Si(100)-(2×1), with one F on each dimer atom, etch step (*Ge)(*Si)(*SiF)SiF + F(g) → (*Si)(*SiF)SiF2 + *Ge• (F• breaking the Si-Ge back bond, from the Si side; Ge in place of one of the site's Si neighbours), 1.18 nm² cell | r²SCAN+rVV10 (remark: its electronic state is in doubt) | zero-point correction to the reaction energy (from the separated reactants to the product): 0.06 eV